Task: estimate the AIREBO (force field) result for C (space group Fd-3m) (-1.5% uniaxial strain along [110]).
Answer: E_strained − E_unstrained 5.465 meV per atom and σ (uniaxial, tension positive) -21.00 GPa

Task: estimate the vdW-DF-cx result for InAlN2 (space group I-42d) (-0.5% uniaxial strain along [001]).
Answer: E_strained − E_unstrained 0.108 meV per atom and σ (uniaxial, tension positive) -0.540 GPa

Task: estimate the rev-vdW-DF2 result for carborundum (space group P6̄m2, hexagonal) (uniaxial ε_[112̄0] = +1%, ε_⊥ = 0).
Answer: E_strained − E_unstrained 2.184 meV per atom and σ (uniaxial, tension positive) 5.089 GPa

Task: estimate the hybrid DFT (HSE06) result for BiCa (space group P6₃/mmc, hexagonal) ((0001) plane strained biaxially by +1.6%) (remark: doubtful).
Answer: E_strained − E_unstrained 4.755 meV per atom

Task: estimate the r2SCAN+D4 result for BCu₂GaTe₄ (space group I4̄, tetragonal) (uniaxial [100] strain of +1%).
Answer: E_strained − E_unstrained 0.476 meV per atom and σ (uniaxial, tension positive) 0.644 GPa

Q: What does DFT (LDA) give for BiF₅N₂ (space group Immm, orthorhombic) (sheared by +3.6% between the [010] and [100] axes) (remark: doubtful: it relaxed to a cell whose proportions differ from the given one's by over 8%)?
A: The E_strained − E_unstrained is 0.474 meV per atom and the shearing stress is 0.305 GPa.

Task: estimate the SevenNet-0 (machine-learned potential) result for CaS₂Sn (space group P4/mmm, tetragonal) (+3% (001) biaxial strain, out-of-plane dimension fixed).
Answer: E_strained − E_unstrained 16.32 meV per atom and mean biaxial stress (tension positive) 3.287 GPa

Task: estimate the DFT (r2SCAN) result for AsGaInN (space group R3m, rhombohedral) ((0001) plane strained biaxially by -1%).
Answer: E_strained − E_unstrained 2.104 meV per atom and mean biaxial stress (tension positive) -1.818 GPa

Task: estimate the BEEF-vdW result for CrMo₂W (space group F4̄3m, cubic) ((001) plane strained biaxially by -1.5%).
Answer: E_strained − E_unstrained 12.02 meV per atom and mean biaxial stress (tension positive) -8.466 GPa

Task: estimate the DFT (r2SCAN) result for ordered Mg₀.₇₅Zn₀.₂₅O (space group P4/nmm, tetragonal) (-2.25% (001) biaxial strain, out-of-plane dimension fixed).
Answer: E_strained − E_unstrained 13.77 meV per atom and mean biaxial stress (tension positive) -10.79 GPa

Task: estimate the DFT-PBEsol result for wurtzite boron monophosphide (space group P6₃mc, hexagonal) ((101̄0) plane strained biaxially by +1.5%).
Answer: E_strained − E_unstrained 7.103 meV per atom and mean biaxial stress (tension positive) 6.446 GPa

Q: What does r2SCAN+D3(BJ) give for S₄SnTi (space group P3m1, trigonal) ((0001) plane strained biaxially by -3%)?
A: The E_strained − E_unstrained is 22.40 meV per atom and the mean biaxial stress (tension positive) is -5.916 GPa.

Task: estimate the GAM result for alpha-quartz silicon(IV) oxide (space group P3₂21, trigonal) (uniaxial [0001] strain of +1.5%).
Answer: E_strained − E_unstrained 0.610 meV per atom and σ (uniaxial, tension positive) 1.512 GPa

Task: estimate the DFT-PBEsol result for Ba4PoTe3 (space group Pm-3m) (+2.4% biaxial strain in the (001) plane, other dimensions held).
Answer: E_strained − E_unstrained 11.79 meV per atom and mean biaxial stress (tension positive) 1.727 GPa

Task: estimate the DFT (LDA) result for AlGaIn₂P₄ (space group Cm, monoclinic) ((100) plane strained biaxially by -1.2%).
Answer: E_strained − E_unstrained 3.609 meV per atom and mean biaxial stress (tension positive) -2.070 GPa

Task: estimate the r2SCAN+D3(BJ) result for alpha-quartz germanium(IV) oxide (space group P3₁21, trigonal) ((0001) plane strained biaxially by +1.5%).
Answer: E_strained − E_unstrained 1.400 meV per atom and mean biaxial stress (tension positive) 1.101 GPa